Calculated properties

When Pb2HgS3 (space group No. 164) is calculated with DFT (PBE) (remark: doubtful: the gap is so narrow that the bands may be inverted), the hole mass (harmonic mean over directions) is 0.339 m_e.
We ran DFT (PBEsol) on ordered Ga0.5Al0.5P (space group No. 115) (-2.4% biaxial strain in the (100) plane, other dimensions held) and found that its hole mass (harmonic mean over directions) is 0.287 m_e, its energy relative to the unstrained cell is 16.37 meV/atom and its mean in-plane stress, positive in tension is -5.521 GPa.